formula; symmetry; system; method; lowest ω_opt(Γ) (< 0 if imaginary) [cm^-1]
Sb2S2Se; R-3m; -; HSE06+D3; 54.63
Al5 As2 Bi3; R3m; on the lattice of Al5As2Sb3; PET-OMat-S (machine-learned potential); 26.74
Cu1 Ni2 W1; I-4m2; on the lattice of WPtNi2; GGA-PBEsol; 144.5
IrNiCu; I4mm; on the lattice of CoNiCu; GGA-PBEsol; 166.6